Simulation summary

| compound | symmetry | system | functional | remark | result |
|---|---|---|---|---|---|
| bixbyite In2O3 | - | point defect Cr_In, charge +2, spin 1/2, on the In site with 6 O at a mean 2.19 Å, about C2 symmetry, nucleus: Cr with 6 O at 1.73 to 2.24 Å, part of the defect and with the most spin | r2SCAN on HSE06 geometries | - | integrated spin magnetization in the atom's Voronoi volume 1.116 electrons |
| TaN | P-6m2 | vanadium-on-Ta substitution, chemical potentials bounded by the elemental phases or spontaneous vacancy formation, competing compounds not considered | optB86b-vdW on r2SCAN geometries | not checked against measurements | dissolution energy of V from bulk V (Ta-rich) 0.23 eV; dissolution energy of V from bulk V (N-rich) -2.44 eV |
| surface reaction NH3(ads) + Cl(ads) → NH2(ads) + HCl(ads) on Ir(111) bearing 7.8 preadsorbed Cl per nm² | - | surface cell area 1.03 nm² | rev-vdW-DF2 | this method missed its lab check on clean surfaces' barriers; the layer rearranges into a higher form than its reference, and a lower one may exist; the barrier may be too high, as the path starts above the reactants' lowest state; the search may have missed a lower arrangement of the layer | E_act vs. separately adsorbed reactants 1.78 eV; reverse barrier referenced to the products adsorbed separately 0.34 eV |
| rock-salt MgO | - | B_Mg–Ti_Mg center, charge 0, spin 3/2, about C1 symmetry, nucleus: O with 1 B at 1.54 Å and 5 Mg at 2.08 to 2.37 Å, 3.49 Å from the atom with the most spin | DD-PBE0 on HSE06 geometries | a state with opposed spins is lower; the ground state is unsure | a_iso(¹⁷O) -20.9 MHz; anisotropic ¹⁷O hyperfine coupling constant b (A∥ = a + 2b) -2.06 MHz; ¹⁷O C_Q -4.30 MHz; integrated spin magnetization in the atom's Voronoi volume 0.045 electrons |
| Os | P6_3/mmc | point defect F_i, p(HF) = p(H2) = 1 bar, assuming no compound formation | PBEsol on rescaled r2SCAN geometries | not checked against measurements | log₁₀ solubility of F (F/host atomic ratio) at 100 °C -113.7; log₁₀ solubility of F (F/host atomic ratio) at 400 °C -65.2; log₁₀ solubility of F (F/host atomic ratio) at 800 °C -42.7 |
| bare tetragonal SrTiO3(001), TiO2-ended | - | ordered monolayer of the alcohol C18H38O (R-OH → RO* + H*, R = octadecyl, H* on a surface anion) | BEEF-vdW on rev-vdW-DF2 geometries | not checked against measurements; a small difference, which magnifies errors; at one density or more, protons moved, so the layer isn't quite the equation's product | incremental reaction energy per added molecule (3.30 → 4.95 nm⁻², negative if exothermic) -1.8 eV |
| reaction Ni(PF3)* → Ni* + PF3* on Ni-terminated δ-Ni2Si(100) (axes b < a < c) precovered with 1.9 PF3 per nm² | - | surface cell area 1.05 nm² | rev-vdW-DF2 | this method puts whole depositions too far uphill | ΔE_r (each adsorbed species calculated separately) 0.02 eV |
| alpha-quartz SiO2 | P3_221 | Hf_Si–Hf_Si center, charge +1, spin 1/2, about C1 symmetry, nucleus: Si with 4 O at 1.60 to 1.61 Å, 3.29 Å from the atom with the most spin | r2SCAN on HSE06 geometries | the isotropic part lacks core polarization | Si-29 contact hyperfine constant 2.41 MHz; A_dip(²⁹Si) (A∥ = A_iso + 2A_dip) -0.41 MHz |
| α-Al2O3 | - | point defect Cd_Al, charge +1, spin 1, about C3 symmetry, nucleus: O with 3 Al at 1.84 to 1.96 Å and 1 Cd at 2.04 Å, 2.8 Å from the atom with the most spin, mean of 3 alike | HSE06 | - | ¹⁷O HFC principal value A_ii (lowest in magnitude) 6.92 MHz; intermediate-magnitude principal value of the ¹⁷O hyperfine tensor 6.97 MHz; ¹⁷O HFC principal value A_ii (greatest in magnitude) -52.8 MHz; A_iso^core(¹⁷O) 16.6 MHz |
| amorphous multicomponent oxide with In, Ga and Zn cations in a mole ratio of 2:1:3 | - | In atom (bonded to 4 O and 1 H; to 5 O without the defect; 1.84 Å from the defect) at an O vacancy holding one H (charge +1; as H on metal; the missing O was bonded to 2 In and 2 Zn; nearest metals Zn at 1.8 Å, In at 2.0 Å, In at 2.5 Å, Zn at 2.7 Å and In at 3.5 Å) | LAK on r2SCAN geometries | such values missed their lab check, which had only other elements; a learned potential made the glass | nuclear quadrupole interaction constant C_Q(¹¹⁵In) 170 MHz |
| CHOH(ads) on F-precovered Mo(321) with an F areal density of 10.8 × 10^14 cm⁻² | - | surface cell area 1.11 nm² | rev-vdW-DF2 | this method missed its lab check on clean surfaces | E_form (ref. CH4(g), H2O(g), H2(g)) 1.91 eV; coverage-induced change in adsorption energy from the clean surface (positive if weaker) 1.00 eV |
| V_O–2H complex near the o-Hf0.5Zr0.5O2(100)/a-SiO2 interface | - | in o-Hf0.5Zr0.5O2, 1.8 Å away from interface 1 | TASK | one site in one model; a metastable level in HSE06; the same calculation in HSE06 missed its lab check | position of the +1/0 level above the valence-band top of orthorhombic Hf0.5Zr0.5O2 0.86 eV |
| reaction of Ga(OH)F(H2O)–NHGa(OH)2(H2O) (model compound for GaN) with HF and the H3O⁺ ion that cleaves the Ga–N linkage in water | - | 3 additional explicit water molecules, 1 M preassociated etchant, incoming ligand binds to the metal first | ωB97M-V/SMD//B3LYP-D4 | this method missed its lab check; the metal has fewer neighbors than in many solids, so may react far more easily than its film; the metal may hold too few waters; ωB97M-V's barriers on metals are below measured ones; forms with a further bridge, which can be much lower, were left out | contribution of the gas-phase electronic energy to Δ‡G at T = 25 °C 125.6 kJ mol⁻¹; continuum solvation contribution to the Gibbs energy of activation at 25 °C -54.2 kJ mol⁻¹; zero-point energy contribution to the Gibbs free energy of activation at 25 °C -0.4 kJ mol⁻¹; thermal enthalpy correction to ΔG‡ (excluding ZPE) at 25 °C -1.4 kJ mol⁻¹; ΔG‡ − ΔH‡ at 25 °C (entropic term, −TΔS‡) 3.6 kJ mol⁻¹ |
| Rh atom inserted into amorphous Ge2As3Se5 | - | charge state +1, averaged over the lowest-energy site in each cell | r2SCAN | this method missed its lab check; a learned potential made the glass; the guest binds to a flaw of the glass in some cells | distance from Rh to its nearest neighbor 2.35 Å |
| hydrogen-terminated GaN(000-1) surface | - | reaction InCH3(g) + H* → InH(CH3)* (insertion in a surface bond) at a surface N atom, θ_H = 0.75 ML, cell area 1.05 nm² | transition-state theory on RPBE//r2SCAN+rVV10 | not checked against measurements | log rate (base 10, s⁻¹ per free site) with the gas at 1 Torr as the initial state, at 700 °C -3.3; log rate (base 10, s⁻¹ per free site) with the gas at 1 Torr as the initial state, at 900 °C -2.3; log rate (base 10, s⁻¹ per free site) with the gas at 1 Torr as the initial state, at 1100 °C -1.5; log10 k (s⁻¹) for barrier crossing from the adsorbed state, 700 °C 6.0; log10 k (s⁻¹) for barrier crossing from the adsorbed state, 900 °C 7.3 |
| Al(hfac)(CH3) adsorbed on Al/Cu-terminated η2-CuAl(001) (axes b < c < a) | - | hfac: hexafluoroacetylacetonate | r2SCAN+rVV10//rev-vdW-DF2 | the same calculation in rev-vdW-DF2 missed its lab check | formation energy E_f with respect to solid aluminum and gaseous CH4, H2O, HF and H2 6.33 eV |
| hydroxylated monoclinic HfO2(-111), with 2.3 terminal OH and 2.3 bridging OH per nm², after adding 3.1 HF per nm² | - | one impact of a neutral 25 eV Ar atom, normal incidence, impact line 0.31 Å from a Hf atom 2.1 Å below the top and 1.68 Å from an O atom 1.6 Å below the top, slab at 0 K | r2SCAN molecular dynamics | one trajectory, not a mean | kinetic energy of all atoms neither sputtered nor reflected at the end of the run (325 fs) 4.96 eV; potential energy change at the end of the simulation (325 fs) 5.47 eV; cumulative energy removed by heat-bath damping at the end of the run (t = 325 fs) 3.10 eV |
| tetragonal (P42/nmc) ZrO2 with uncompensated O vacancies on 1.56% of the O sites | - | epitaxially constrained to the polar phase's +2% biaxially strained (111) plane, in its own most stable orientation, Zr32O63 cell | HSE06 on r2SCAN+rVV10 geometries | the same calculation in r2SCAN+rVV10 missed its lab check | ΔE relative to the polar Pca2_1 film 21.7 meV per formula unit |
| reaction SiH(CH3)3* → SiH(CH3)2* + CH3* on Ru(0001) precovered with 3.1 Me-amd per nm² | - | 1.59 nm² cell, Me-amd: N,N'-dimethylacetamidinate | r2SCAN+rVV10//rev-vdW-DF2 | the same calculation in rev-vdW-DF2 missed its lab check on clean surfaces' barriers; the barrier may be too high, as the path starts above the reactants' lowest state; the barrier may be too low, as DFT didn't follow the whole path | transition-state energy relative to the adsorbed reactant 2.40 eV; E_TS − E(gas-phase reactant) 1.98 eV |
| amorphous indium gallium oxide with an atomic In:Ga ratio of 3:1 | - | O atom (bonded to 3 In and 1 Ga; 3.91 Å from the defect) at an O vacancy holding two H (charge 0; as two H on metals; the missing O was bonded to 2 In and 2 Ga; nearest metals Ga at 1.8 Å, In at 2.3 Å, Ga at 2.5 Å, In at 2.6 Å and Ga at 3.5 Å) | HSE06 on r2SCAN geometries | such values missed their lab check; a learned potential made the glass | C_Q (e²qQ/h) of ¹⁷O 4.23 MHz |
| aqueous conversion of [Mg(C4H3O6)(H2O)4]⁻ (octahedral, singlet, ligand bound by 1 alcohol O and 1 alcohol OH, protonated at coordinated alcohol O) to [Mg(C4H3O6)(H2O)3]⁻ (octahedral, singlet, ligand bound by 1 alcohol O, 1 alcohol OH and 1 carboxyl O, protonated at coordinated alcohol O) | - | balanced by liquid water; ligand, in any protonation state: L-tartrate | LC-ωPBE-D3(BJ)/SMD//B3LYP-D4 with no outer waters | not checked against measurements | standard Gibbs free energy change at 25 °C -10.8 kJ mol⁻¹ |
| Si–Si scission by NH2O⁻(aq) at SiF2-Si in a Si(100) cluster model (edge site, H-terminated Si10 cage) | - | 3 additional explicit H₂O, etchant at 1 mol L⁻¹, associative reaction path | r2SCAN-D4/SMD//B3LYP-D4 | this method missed its lab check | Gibbs energy of activation at 25 °C taken as the largest increase from the reactants or any preceding minimum 31.8 kJ mol⁻¹; log10 of the Eyring rate constant per bond (s⁻¹) at 25 °C and 1 M etchant 7.2 |
| amorphous indium zinc oxide with an atomic In:Zn ratio of 5:1 | - | O atom (bonded to 3 In and 1 Zn; 3.00 Å from the defect) at an O vacancy (charge +2; the missing O was bonded to 1 In and 2 Zn; nearest metals Zn at 2.0 Å, Zn at 2.1 Å, In at 2.3 Å, Zn at 3.2 Å and In at 3.6 Å) | HSE06 on r2SCAN geometries | such values missed their lab check; a learned potential made the glass | C_Q (e²qQ/h) of ¹⁷O 2.58 MHz |
| amorphous gallium zinc oxide with an atomic Ga:Zn ratio of 1:5 | - | O atom (bonded to 4 Zn; 1.84 Å from the defect) at interstitial H (charge +1; as a hydroxyl; nearest metals Zn at 2.4 Å, Zn at 2.4 Å, Zn at 2.5 Å, Zn at 2.5 Å and Zn at 2.7 Å) | r2SCAN | not checked against measurements; a learned potential made the glass; without the cell's charged background, about 0.2 eV higher per unit of positive charge; with the core hole its sign may differ | initial-state chemical shift of the O 1s binding energy from its mean in the defect-free film -0.18 eV; initial-state O 1s core-level binding energy shift relative to the same atom in the defect-free structure 0.02 eV |
| polar o-Hf0.5Zr0.5O2 co-doped on the cation sublattice with Ga (3.12%) and P (3.12%) | - | zero stress, single Hf15Zr15GaPO64 SQS, homogeneous polarization switching via Pbcm, O ions crossing the cation planes | PBEsol | the same calculation in r2SCAN+rVV10 missed its lab check; real films switch at far lower fields | forward intrinsic coercive field (maximum-slope estimate from the switching path) 31.7 MV/cm; intrinsic switching field from the maximum slope of the energy path, backward 32.2 MV/cm |
| amorphous indium gallium oxide with an atomic In:Ga ratio of 1:2 | - | O atom (bonded to 2 In and 1 Ga; 2.61 Å from the defect) at an O vacancy holding one H (charge +1; as H on metal; the missing O was bonded to 2 Ga; nearest metals Ga at 1.8 Å, Ga at 2.0 Å, Ga at 2.7 Å, In at 3.3 Å and In at 3.6 Å) | LAK on r2SCAN geometries | such values missed their lab check; a learned potential made the glass | C_Q (e²qQ/h) of ¹⁷O 5.32 MHz |
| TiN | Fm-3m | cleavage along a (100) plane decorated with C interstitials, 1 C per 4 primitive 2D cells (2.79 nm⁻²), neutral cell, cleavage plane between layers 2.12 Å apart, both faces expose Ti and N | r2SCAN | - | decohesion stress at 2.2 Å opening without atomic relaxation 2.19 GPa |
| As on W's site in free-standing monolayer 2H-WSe2 | - | - | HSE06 | a lower bound, as the guest's own compounds aren't counted; not checked against measurements | neutral defect formation energy under W-rich conditions, with μ_As referenced to solid As 4.81 eV; neutral defect formation energy under Se-rich conditions, with μ_As referenced to solid As 2.87 eV |
| interstitial Cu near the interface of HfO2/SiO2 on Si(001) (model 2) | - | 2.4 Å into the amorphous SiO2 from interface 3, the second interface of SiO2 with HfO2, bonded to 2 O at charge +1, Fermi level at the VBM of Si, against fcc Cu | HSE06 | one site in one model; a hybrid's energy for a metal is a doubtful reference; not checked against measurements | ΔE_f, charge state +1 1.20 eV |
| gaseous NbBr | - | name: niobium monobromide | G0W0@ωB97X-D3(BJ)//ωB97X-D3(BJ) | not checked against measurements | E_B of occupied level 7 (numbered from the HOMO, degenerate levels grouped) 11.3 eV; E_B of occupied level 8 (numbered from the HOMO, degenerate levels grouped) 22.9 eV; E_B of occupied level 9 (numbered from the HOMO, degenerate levels grouped) 37.8 eV; E_B of occupied level 10 (numbered from the HOMO, degenerate levels grouped) 39.0 eV |
| monoclinic ZrO2 | - | point defect N_O, charge +2, at a 3-fold site of O, C1 symmetry, local vibrational mode: the only one, mainly a stretch of O-N | HSE06 at r2SCAN's lattice | its lab check passed, but had no case like this | mode frequency (harmonic) 1067 cm⁻¹ |
| reaction SiH3N(CH3)2* → SiH2N(CH3)2* + H* on Si-terminated PtSi(011) (axes b < a < c) precovered with 3.8 CH3 per nm² | - | surface cell area 1.58 nm² | RPBE//rev-vdW-DF2 | the reactant is unbound in this method, so this means little | transition-state energy relative to the adsorbed reactant 0.49 eV |